Crystal & Space group & Case & Method & Volume [Å³ per atom] \\
\hline
monoclinic Cu$_{2}$SiS$_{3}$ & Cc & under uniaxial strain of +1.2% in the [001] direction & HSE & 17.9 \\